WC run on monoclinic LuVO₄ (lutetium orthovanadate) (C2/c, monoclinic), gold-on-lutetium substitution (Au_{Lu}), 1 in 4 (remark: doubtful: it includes the strain energy of another functional's geometry) finished: substitution energy E_sub = 11.89 eV